Q: What does HSE06@PBE give for BaCaSn2O6 in P4/mmm?
A: The calculated smallest direct gap is 4.325 eV.